Simulation summary

ordered Hf0.75Zr0.25O2 [I-42m], hafnium interstitial by r²SCAN with HSE06 band edges (remark: further charges may be stable) -> emission width at 300 K (hole capture at charge +2) 0.52 eV